Calculated properties

| Formula | Space group | Functional | Refractive index at long wavelengths | Electronic permittivity | Refractive index at 589 nm | Birefringence at long wavelengths | Birefringence at 589 nm | Onset of direct absorption at 1 per μm [eV] |
|---|---|---|---|---|---|---|---|---|
| Ag3 As1 S4 | #121 | r2SCAN shifted to the HSE06 gap | 2.70 | 7.28 | 3.15 | 0.032 | 0.095 | 1.54 |
| stannite Ag2CdGeSe4 | #121 | r2SCAN+rVV10 shifted to the HSE06 gap | 2.84 | 8.05 | 3.05 | 0.067 | 0.222 | 0.89 |